Calculated properties

- tetragonal BiISr (space group No. 129): r2SCAN shear modulus 19 GPa, Young modulus 48 GPa